[DFT-r2SCAN] Sc2GeC (space group P63/mmc, #194): volume = 17 Å³/atom
[r2SCAN+U+rVV10] (100) TaVO5 surface (space group C2/c, #15): surface energy = 0.8 J/m2
[DFT-PBEsol] Y8Ir (space group P-3m1, #164): volume = 30 Å³/atom
[DFT-HSE06] Li15GdCO7 (space group Cm, #8): calculated band gap = 2.8 eV